DFT results

| crystal | symmetry | case | method | remark | b(⁹¹Zr) (axial hf coupling, A∥ = a + 2b) [MHz] |
|---|---|---|---|---|---|
| monoclinic ZrO2 | P2_1/c | (N_O + Ga_Zr) complex, charge +1, spin 1/2, on the O site with 3 Zr at a mean 2.09 Å, about C1 symmetry, nucleus: Zr with 7 O at 2.02 to 2.37 Å, 3.29 Å from the atom with the most spin | r2SCAN on HSE06 geometries | this charge is never the stable one; the isotropic part lacks core polarization; in a test radical the isotropic part was over 25% off the all-electron value | -2.00 |